Crystal & Symmetry & Case & Functional & Electron affinity [eV] & experiment \\
\hline
rhombohedral CdCl$_2$ (cadmium dichloride) & R$\bar{3}$m, rhombohedral & two-dimensional crystal, 1L & HSE06@PBE & 3.71 & - \\
rock-salt silver monochloride(001) surface & - & film thickness 16.6 Å & DFT (LDA) & 5.03 & AgCl (Fm-3m): electron affinity 3 eV \\